Compound & Symmetry & Theory & Remark & Bulk modulus [GPa] & experiment \\
\hline
Na4IrS4 & C2/m & DFT (PBEsol) & not the ground state & 26 & - \\
tetragonal ordered Mg0.5Hg0.5SnAs2 & I-4 & WC & - & 53 & - \\
rhombohedral CoRuTi2Sb2 & R3m & SevenNet-0 (machine-learned potential) & - & 122 & - \\
LaRu2AsP & I4mm & PET-OMat-S (machine-learned potential) & - & 101 & - \\
trigonal ordered Mg0.5Zn0.5MoN2 & P-3m1 & DFT (PBEsol) & - & 263 & - \\
orthorhombic CdSr2Sb2 & Cmc21 & DFT (r2SCAN) & - & 34 & - \\
tetragonal Al2Mg6Sr & P4/mmm & PET-OMAD-S (machine-learned potential) & - & 37 & - \\
rhombohedral MnCd3Te4 & R3m & SevenNet-l3i5 (machine-learned potential) & - & 37 & - \\
cubic P & Pm-3m & HSE06+D3(BJ) & - & 159 & bulk modulus 70.7 GPa (6-coordinate, high-pressure phase) \\
monoclinic ordered Sr0.5Ca0.5O2 & C2/m & DFT (r2SCAN) & - & 80 & - \\
cubic Cu6LuN8 & Fm-3m & DFT (PBEsol) & - & 149 & - \\
cubic SnSc3 & Pm-3m & DFT-LDA & - & 77 & - \\